DFT results

A neutral Fe vacancy in marcasite FeS$_{2}$ (48-atom simulation cell) was studied in r²SCAN+rVV10, where its net spin magnetisation per cell equals 2 Bohr magnetons and its maximum local spin moment equals 0.624 Bohr magnetons.
A neutral O vacancy (site 3 of 4) in Fe$_{2}$TeSO$_{8}$F$_{2}$ (C2) (28-atom simulation cell) was studied in r²SCAN, where its net spin magnetisation per cell equals 0.000 Bohr magnetons and its maximum local spin moment equals 3.909 Bohr magnetons.
Within PBEsol, Fe incorporated on the Sn sublattice in SnGeSe$_{4}$ (I-4) (1 out of 5) is found to have a net spin magnetisation per cell of 4 Bohr magnetons and a maximum local spin moment of 3.017 Bohr magnetons.
Neutral antisite Al on the As sublattice in Al$_{2}$PAs (R3m) (biaxially strained by +1.2% in the (0001) plane ({111} in cubic notation), cell of 28 atoms) was studied in LDA, where its net spin magnetisation per cell equals 1.934 Bohr magnetons and its maximum local spin moment equals 0.629 Bohr magnetons.
Within LDA, Bi substituting for Mo (next to 6 Se) in MoSeTe (P-6m2) (1 in 8) (remark: doubtful) is found to have a net spin magnetisation per cell of 0.000 Bohr magnetons and a maximum local spin moment of 0.000 Bohr magnetons.
A neutral Si vacancy (site 1 of 2) in GeSi$_{3}$O$_{8}$ (Cmmm) (24-atom simulation cell) was studied in MS2, where its net spin magnetisation per cell equals 3.94 Bohr magnetons and its maximum local spin moment equals 0.544 Bohr magnetons.
Within PBE, a neutral P vacancy (site 3 of 4) in Al$_{2}$Ga$_{3}$P$_{4}$As (Cm) (30-atom simulation cell) is found to have a net spin magnetisation per cell of 1 Bohr magnetons and a maximum local spin moment of 0.112 Bohr magnetons.
Sb incorporated on the Bi sublattice in BiMn (P6$_{3}$/mmc) (x_Sb = 25%) was studied in LDA, where its net spin magnetisation per cell equals 11.04 Bohr magnetons and its maximum local spin moment equals 2.861 Bohr magnetons.
Pb incorporated on the Ga sublattice in Ga$_{2}$S$_{2}$Te (I4$_{1}$md) (1 out of 12) was studied in LDA, where its net spin magnetisation per cell equals 0.996 Bohr magnetons and its maximum local spin moment equals 0.413 Bohr magnetons.
Bi incorporated on the Ge sublattice (site 1 of 2) in SnGeSiN$_{4}$ (Pm) (1 out of 4) was studied in PBE (remark: doubtful), where its net spin magnetisation per cell equals 0.332 Bohr magnetons and its maximum local spin moment equals 0.059 Bohr magnetons.
Ag incorporated on the Cd sublattice in HfAl$_{2}$CdO$_{6}$ (P-3m1) (1 out of 4) was studied in PBEsol+U, where its net spin magnetisation per cell equals 1 Bohr magnetons and its maximum local spin moment equals 0.423 Bohr magnetons.
Within LDA, Sb substituting for Te in K2Te (Fm-3m) (1 in 8) (remark: doubtful) is found to have a net spin magnetisation per cell of 1 Bohr magnetons.